Pd-Au-In compound PdAu2In4 (R-3m, rhombohedral) | N12 | density of states within about 0.2 eV of the Fermi energy: 0.382 states/eV per atom
Sc2Cu4SiGeC2 (Amm2, orthorhombic) | DFT (r2SCAN) | density of states within about 0.2 eV of the Fermi energy: 0.402 states/eV per atom
Cu-Ni-Sn compound Cu2NiSn (P4/mmm, tetragonal) | rev-vdW-DF2 | density of states within about 0.2 eV of the Fermi energy: 0.441 states/eV per atom | Fermi-surface average of vF: 7.062 10⁵ m/s
Pd5Cu3 (P4/mmm), +2.25% shear strain between [100] and [001] | OFR2 | density of states within about 0.2 eV of the Fermi energy: 1.101 states/eV per atom
Co6N (P-31m) | DFT (PBEsol) (remark: doubtful) | density of states within about 0.2 eV of the Fermi energy: 1.216 states/eV per atom
MoSeTe (P3m1), on the lattice of MnSeTe | TASK | density of states within about 0.2 eV of the Fermi energy: 0.419 states/eV per atom | Fermi-surface average of vF: 1.996 10⁵ m/s
titanium cobalt nickel silicide (Ti3Co2NiSi3) (P3m1, trigonal), fixed Hf3Co2NiSi3 cell | DFT (PBEsol) | density of states within about 0.2 eV of the Fermi energy: 0.513 states/eV per atom
Ta-Mn-Ni compound Ta5Mn4Ni (P4/mmm, tetragonal), +2% (001) biaxial strain | DFT (r2SCAN) | density of states within about 0.2 eV of the Fermi energy: 0.577 states/eV per atom | elastic strain energy: 13.98 meV atom⁻¹ | ⟨σ∥⟩ (tension positive): 8.086 GPa